Computed values

With AM05, we obtain for an Al-on-Pt substitution in L12 Ni₃Pt (1 of 8 replaced) (remark: doubtful: it includes the strain energy of another functional's geometry) a substitution energy E_sub of -1.32 eV.

With DFT-PBEsol, we obtain for ordered NaInAs₀.₂₅P₀.₇₅ (space group P1, triclinic) (remark: doubtful) an orientationally averaged electronic relative permittivity εr,∞ of 10.92 and a long-wavelength refractive index n∞ averaged over polarisation directions of 3.305.

With DFT-PBEsol, we obtain for the (110) facet of CuGa₅Ti₄ (space group P4/m, tetragonal) (8.8 Å thick film) a workfunction of 3.70 eV.

Calculations on Zr2PtSi2 (space group Immm) with DFT-r2SCAN yield a formation energy from the elements of -1.11 eV/atom.